Simulation summary

* 3C-SiC, Ba_C, charge state +4: r²SCAN + T-matrix (remark: not checked against measurements; the defect's scattering is probably a little low; a charged defect's resonance can depend on the cell's size) lowest resonance frequency in phonon scattering from the phase shifts, including broad resonances 2.2 THz
* C in Fd-3m, Ru on C's site, charge +1, 1 unpaired electron: r²SCAN + T-matrix (remark: not checked against measurements; leaves out scattering by the defect's spin or reorientation; rough, as its electronic state depends on the k-points; sensitive to a small gap between the defect's levels) lowest resonance frequency in phonon scattering from the phase shifts, including broad resonances 5.7 THz
* wurtzite ZnO in P63mc, hexagonal, Sn_Zn, charge state +2: HSE06 (partly with r²SCAN force constants) + T-matrix (remark: not checked against measurements; the defect's scattering is probably a little low; a charged defect's resonance can depend on the cell's size; the change in the bonds probably reaches beyond the atoms calculated) lowest resonance frequency in phonon scattering from the phase shifts, including broad resonances 2.5 THz
* zincblende GeSi in F-43m, cubic, Ca_Si, ordered cell, q = 0, Ca relaxed off-site: r²SCAN + T-matrix (remark: not checked against measurements; rough, as its electronic state depends on the k-points; the real, disordered material conducts heat much less well; rough, as an atom is too loosely held to be harmonic; sensitive to a small gap between the defect's levels) lowest resonance frequency in phonon scattering from the phase shifts, including broad resonances 1.1 THz
* Si-I, Ca_Si, off-site Ca, q = +1, total spin moment 1 μ_B: r²SCAN + T-matrix (remark: not checked against measurements; leaves out scattering by the defect's spin or reorientation; rough, as its spin state depends on the k-points; rough, as an atom is too loosely held to be harmonic; its structure depends on the supercell's size) lowest resonance frequency in phonon scattering from the phase shifts, including broad resonances 0.94 THz